compound, space group, system, functional, remark, result
iridium monosilicide, "Pnma, #62", "solute Os atoms, rich limits set by the pure elements or spontaneous vacancies, ignoring other compounds", optB86b-vdW on r²SCAN geometries, the same calculation in r2SCAN missed its lab check; this route is in doubt, "equilibrium activation energy Q for diffusion via Ir vacancies in the Ir-rich limit, measured from its lowest-energy site 4.41 eV; activation energy for Ir-vacancy-mediated diffusion at equilibrium under Si-rich conditions, referenced to the most stable site 3.11 eV"
a-Ga-Zn-O (cation ratio Ga:Zn = 5:1), -, "O atom (bonded to 3 Ga; 3.98 Å from the defect) at an O vacancy (charge 0; the missing O was bonded to 3 Ga; nearest metals Ga at 1.6 Å, Ga at 1.7 Å, Ga at 2.3 Å, Ga at 3.2 Å and Ga at 3.3 Å)", r2SCAN, such values missed their lab check; a learned potential made the glass; includes a lasting rearrangement of the glass, ¹⁷O quadrupolar coupling constant C_Q 3.80 MHz; electric field gradient asymmetry parameter 0.15